Calculated properties

[MACE-MPA-0 (machine-learned potential)] IrNi₄Zn₅ (P4/mmm): lowest ω_opt(Γ) (< 0 if imaginary) = 64.66 cm⁻¹
[evGW0@r2SCAN] HfSnS4 (P3m1), -1.5% biaxial strain in the (0001) plane: calculated band gap = 2.22 eV
[M08-SO] KBrF2 (P63/mmc): calculated minimum direct band gap = 7.181 eV
[PET-OMAD-S (machine-learned potential)] NaGeP (R3m): cell volume per atom = 21.4 Å³/atom
[PBEsol] Ge4RuP4 (P1), -3% biaxial strain in the (001) plane: lowest ω_opt(Γ) (< 0 if imaginary) = 129.9 cm⁻¹
[rev-vdW-DF2] AsSeCl (P63mc): lowest ω_opt(Γ) (< 0 if imaginary) = 24.54 cm⁻¹, average κ_L at 300 K = 3.191 W/m-K, κ_lat ⊥ c at 300 K = 4.347 W/m-K, lattice thermal conductivity in the c direction at 300 K = 0.877 W/m-K, isotopically pure lattice thermal conductivity κ_pure at 300 K, averaged over x, y and z = 3.217 W/m-K
[PBEsol] Ta₂NbRu₂Cu (P4mm): ρ × λ parallel to the c axis = 40.01 10⁻¹⁶ Ω m², Poisson's ratio ν_H in the Hill approximation = 0.360, polycrystalline longitudinal sound velocity = 5.010 km/s, isotropic aggregate V_S = 2.341 km/s, Debye temperature Θ_D from the average sound velocity = 316.0 K
[optPBE-vdW] Al₂In (C2/m): density of states within about 0.2 eV of the Fermi energy = 0.463 states/eV per atom
[PBEsol] ordered In₀.₅Ga₀.₅Sb (I4̄2d): bulk modulus = 47 GPa
[r2SCAN+D3(BJ)] Rb₂BiSbO₄ (C2): hole effective mass (harmonic mean over directions) = 2.095 mₑ, highest phonon frequency at q = 0 for the cell used in the calculation = 612.6 cm⁻¹, ΔH_mix relative to RbSbO₂ (C2/c) and RbBiO₂ (C2/c) = -0.320 meV/atom
[PBEsol] NbRuCu (I4mm): ρ(300 K) = 69.2 uOhm cm
[PBEsol] Sn₃GeSi₁₀ (R3m): formation enthalpy = 0.11 eV per atom
[r2SCAN] HfTaN (P3m1), in the HfZrN lattice: bulk resistivity × MFP, basal plane = 30.08 10⁻¹⁶ Ω m², ρ × λ parallel to the c axis = 22.06 10⁻¹⁶ Ω m²
[PET-MAD-S 1.6 (machine-learned potential)] CuHgAs (P63mc): cell volume per atom = 21.5 Å³/atom
[PBEsol] Mg₂Hg₂SSe₃ (P3m1), (101̄0) plane strained biaxially by -1%: lowest ω_opt(Γ) (< 0 if imaginary) = 18.59 cm⁻¹
[HSE06] Al₂TaC₃ (P3̄m1), (101̄0) plane strained biaxially by -2%: cell volume per atom = 9.9 Å³/atom
[MACE-MPA-0 (machine-learned potential)] Cd₂SnZn₂Te₅ (Imm2) (remark: without LO-TO splitting): maximum zone-center phonon frequency (no LO-TO splitting) = 157 cm⁻¹
[TASK] B₅N₄P (I4̄): hole effective mass (harmonic mean over directions) = 0.494 mₑ
[r2SCAN] SrTa2SO5 (Cm): average distance between O and its 2 nearest neighbours = 1.983 Å, average distance between S and its 2 nearest neighbours = 2.474 Å
[PET-OMAD-S (machine-learned potential)] Au₅Cu₃ (P4/mmm) (remark: without LO-TO splitting): maximum zone-center phonon frequency (no LO-TO splitting) = 199 cm⁻¹
[r2SCAN] In₅GaAs₃PSb₂ (P1), (010) plane strained biaxially by -1.2% (remark: without LO-TO splitting): maximum zone-center phonon frequency (no LO-TO splitting) = 309 cm⁻¹
[PET-OMAD-S (machine-learned potential)] Sr₆ZrSe₈ (Fm3̄m): cell volume per atom = 30.6 Å³/atom
[r2SCAN+SOC] SrLaAuS₃ (Cmcm): cell volume per atom = 24.7 Å³/atom
[WC+SOC] Sr₂RuGa (R3m), (0001) plane strained biaxially by +0.75%: calculated band gap = 0.00 eV
[r2SCAN] dihafnium silicide (I4/mcm), +1% [110] uniaxial strain: cell volume per atom = 18.6 Å³/atom
[HSE06] spinel nickel orthogermanate, pressure: 12 GPa: lowest ω_opt(Γ) (< 0 if imaginary) = 175.7 cm⁻¹
[PBEsol] GaAl₅N₆ (P31m): formation enthalpy = -1.32 eV per atom
[r2SCAN] TiRhCu (C2/c), (010) biaxial strain, ε_∥ = +4.5%, ε_⊥ = 0: density of states within about 0.2 eV of the Fermi energy = 0.508 states/eV per atom, strain energy per atom = 67.51 meV/atom, mean in-plane normal stress in the tension-positive convention = 15.39 GPa
[HSE06] Sr₃Zn (P4/mmm): calculated band gap = 0.00 eV
[LDA] TiSi4C5 (P3m1): electron effective mass = 0.54 mₑ
[r2SCAN+D3(BJ)-ATM] Al₆Si₅ (R3̄c), (0001) plane strained biaxially by -0.8%: cell volume per atom = 18.8 Å³/atom
[optB88-vdW] PbGe7 (Pmm2) (remark: doubtful: it includes the strain energy of another functional's geometry): formation enthalpy = 0.11 eV per atom